DFT results

At the PBEsol level, Na2In2GeS6 (Cc) (-0.8% uniaxial strain along [001]) shows an E(ε) − E(0) of 0.229 meV per atom and a σ_uniaxial (tensile > 0) of -0.273 GPa.
At the SevenNet-0 (machine-learned potential) level, GaPt₂Sb (Pmn2₁, No. 31) shows a minimum optical phonon frequency ω_min at the Γ point (imaginary modes negative) of 48.56 cm-1.
According to PBEsol, Cu₈NiPt₃ (Pmmm, No. 47) (uniaxial [100] strain of +0.75%) has a V/N of 12.4 A^3/atom.
At the PBE+D3(BJ) level, W2Se3Te (P3m1) shows a unit-cell parameter a of 3.333 Å, a unit cell dimension c of 13.03 Å, a calculated density of 9.701 g/cm^3 and an average nearest-neighbor distance ⟨d_NN⟩ of 2.570 Å.